Calculated properties

compound	system	theory	remark	activation energy of the vacancy hop relative to that of Cu itself (difference in barriers minus vacancy binding) [eV]
P on Cu's site in amorphous Cu50Ta50	mean over sites	PBEsol on r²SCAN geometries	the same calculation in r2SCAN missed its lab check; a learned potential made the glass; only 1 site gave a value; sites were chosen for an easy hop of the host's atom	0.39